HISS run on monoclinic hafnium(IV) oxide, vacancy–Sr defect pair (V(O)–Sr(Hf)), O site, CN = 3 (Hf), d_avg = 2.08 Å, M = 0 μB (q = +2), 1 μB (q = +1), metastable at q = +2 (remark: may be a broken-symmetry spin state; one charge is never the lowest (negative U); such values missed their lab check) finished: lattice relaxation energy in charge state +1, starting from the relaxed structure of charge state +2 = 1.63 eV
HSE06 run on 4H-carborundum, vacancy–C defect pair (V(Si)–C(Si)), on a hexagonal Si lattice site and a quasi-cubic Si lattice site, respectively, total spin moment 3 μB in the -1 charge state and 2 μB in the -2 charge state (remark: the spin is unsure; such values missed their lab check) finished: lattice relaxation energy in charge state -1, starting from the relaxed structure of charge state -2 = 0.32 eV, Huang–Rhys factor for lattice relaxation after the charge-state change -2 → -1, evaluated in charge state -1 = 4.4, effective phonon energy at charge -1, -1/-2 configuration coordinate = 62 meV, lattice relaxation energy in charge state -2, starting from the relaxed structure of charge state -1 = 0.31 eV, Huang–Rhys factor for lattice relaxation after the charge-state change -1 → -2, evaluated in charge state -2 = 4.1, effective phonon energy at charge -2, -1/-2 configuration coordinate = 66 meV